{"formula": "AgInTeS", "sg": "I2_12_12_1, #24", "xc": "revTPSS", "remark": "doubtful: it includes the strain energy of another functional's geometry", "energy relative to the composition-weighted average of AgInTe2 and AgInS2 in their I-42d forms [meV/atom]": 24.60}